DFT results

ordered Cd$_{0.4}$Hg$_{0.6}$Se$_{0.2}$Te$_{0.8}$ (Imm2), (100) surface, film thickness 9.1 Å / HSE06 hybrid DFT / electron affinity 4.01 eV
wurtzite boron monophosphide, (10$\bar{1}$0) surface, film thickness 11.0 Å / rSCAN / electron affinity 4.51 eV